DFT results

layered hexagonal (held flat) AlN with Be on 25% of the cation sites and Ti on 25% of the cation sites, stress-free, one quasi-random Al24Be12Ti12N48 cell | r2SCAN+rVV10 (remark: not checked against measurements) | cell length a 3.244 Å | c lattice parameter 4.237 Å
polar o-ZrO₂ co-doped on the cation sublattice with Mg (6.25%) and Ta (12.5%), no applied stress, one SQS realization with cell contents Zr₂₆Ta₄Mg₂O₆₄ | LDA (remark: not checked against measurements) | cell length a 5.194 Å | cell parameter b 4.984 Å | c lattice parameter 5.009 Å